We ran PBE+D4 on a cadmium dopant on an aluminum site (CdAl) (site 4 of 4) in ordered AlSe0.75S0.25 in No. 156 (substitution level 1/16) (remark: doubtful: it includes the strain energy of another functional's geometry) and found that its ΔE_sub is 1.48 eV.
We ran HSE06@PBE on an ordered Mg0.5Zn0.5F2(100) slab in No. 65 (film 13.4 angstroms in thickness) and found that its electron affinity χ is 4.26 eV.
When TiZr2C3 in No. 71 is calculated with RPBE, the DOS within ~0.4 eV of E_F is 0.167 states/eV per atom.
We ran r2SCAN meta-GGA on SrH2 (strontium hydride) in No. 225 and found that its calculated E_g (direct) is 3.329 eV.
We ran DFT-LDA on a CdSn2SeTe2(010) slab in No. 11 (film 4.4 angstroms in thickness) and found that its ionisation energy is 5.21 eV.
When a two-dimensional crystal of MoSTe is calculated with DFT (PBEsol) (remark: doubtful), the electron affinity χ is 4.90 eV.
We ran PET-OMat-S (machine-learned potential) on BaSeS in No. 9 and found that its volume per atom is 32.6 Å³ per atom.
When ordered Cd0.25Zn0.75Se0.125S0.625Te0.25 in No. 35 is calculated with DFT (PBE), the volume per atom is 24.2 Å³ per atom.
When an ordered Sn0.5Si0.5O2(010) slab in No. 65 (film 9.7 angstroms in thickness) is calculated with DFT (PBEsol), the ionisation energy is 7.02 eV.
When a sheet of CdCl2 in R-3m (1 layer) is calculated with PBE+D3(BJ), the ionisation energy is 7.96 eV.
When a neutral lithium-site vacancy (VLi) (next to 4 Ge and 4 Li) in AuLi2Ge in No. 216 (vs. pure elements, 32 atoms/cell) is calculated with PBE+D3(BJ) (remark: doubtful: it includes the strain energy of another functional's geometry), the formation energy E_f is 1.28 eV.
We ran r2SCAN meta-GGA on a neutral nitrogen-site vacancy (VN) in Cu2ScN2I in No. 187 (simulation box of 24 atoms) and found that its DOS within ~0.4 eV of E_F is 0.456 states/eV per atom.
We ran DFT (PBEsol) on a NiPdGeSi(100) slab in No. 31 (film 6.9 angstroms in thickness) and found that its calculated electronic band gap is 0.00 eV.
When the neutral oxygen self-interstitial (O(i)) in scrutinyite (lead dioxide) (in the lead-rich limit, using a cell of 24 atoms) is calculated with r2SCAN meta-GGA, the formation energy E_f is 3.45 eV.
We ran r2SCAN+SOC on a hcp rhenium(11-20) slab in No. 194 (film 6.9 angstroms in thickness) and found that its electron work function is 4.71 eV. In experiments on the (11-20) surface of Re (P63/mmc), the work function is 5.08 eV (single crystal, (11-20) face, clean surface, field emission).
When an ordered Sc0.5In0.25Al0.25N(010) slab in No. 12 (film 6.4 angstroms in thickness) is calculated with DFT (PBE), the surface energy is 1.93 J/m².
We ran PBE0@PBE on an ε-indium(III) sulfide(0001) slab (film 8.8 angstroms in thickness) and found that its electron affinity χ is 4.44 eV.
We ran optB88-vdW on neutral indium on the antimony site (InSb) (site 4 of 4) in ordered In0.75Ga0.25Sb in No. 160 (simulation box of 32 atoms) and found that its DOS within ~0.4 eV of E_F is 0.175 states/eV per atom.
When Ti2Nb2C3N in I4/mmm is calculated with PET-MAD-S 1.6 (machine-learned potential), the G_VRH is 179.2 GPa, the polycrystalline Young's modulus (Hill) is 435.7 GPa, the highest phonon frequency at q = 0 for the cell used in the calculation is 680.9 cm^-1, the mixing energy relative to TiNbN2 and TiNbC2 in the P4/mmm structure is -35.15 meV atom⁻¹, the Poisson's ratio (Voigt–Reuss–Hill average) is 0.215 and the longitudinal acoustic velocity (polycrystalline average) is 8.745 km/s.
We ran DFT-LDA on a (100)-oriented film of FeCo (around 8 angstroms thick, outermost iron swapped out for ruthenium) (remark: doubtful) and found that its DOS within ~0.2 eV of E_F is 1.300 states/eV per atom and its spin polarization near E_F is -37.10 %.
We ran DFT-LDA on a two-dimensional crystal of alpha-tin monoxide (4 monolayers) and found that its electron affinity χ is 4.18 eV. Experiment gives SnO (P4/nmm) an electron affinity of 3.8 eV (printed film about 4 nm thick, UPS).
When an Al3Cu(11-20) slab in No. 166 (film 8.5 angstroms in thickness) is calculated with DFT (PBE), the DOS within ~0.2 eV of E_F is 0.332 states/eV per atom.
When ZnHg2SSe2 in No. 8 is calculated with Stillinger-Weber (force field), the volume per atom is 25.2 Å³ per atom.
We ran PET-OMat-S (machine-learned potential) on neutral germanium on the selenium site (GeSe) in SnGe2SeTe2 in No. 156 (vs. pure elements, 24 atoms/cell) and found that its formation energy E_f is 1.72 eV.